DFT results

## tungsten complex W(cyclo-CCHCHCHCHCH)(C6H6) adsorbed on the (110) face of W
RPBE//rev-vdW-DF2 results
remark: the same calculation in rev-vdW-DF2 missed its lab check
formation energy with W(s), CH4(g) and H2(g) as reference states: 13.71 eV

## first intermediate in the aqueous oxidation of the Si-Sn bond of SiH2(OH)-SnH3 (a cluster model of SiGeSn) by HO2⁻, 3 further explicit waters, etchant at 1 mol/L, multistep oxidation; at this point: adduct
ωB97M-V/SMD//B3LYP-D4 results
Wiberg index of the scissile Si–Sn bond to the leaving group: 0.85
intrinsic atomic orbital partial charge on the central silicon atom: 0.87 e
charge of the departing Sn atom in the intrinsic atomic orbital basis: 0.35 e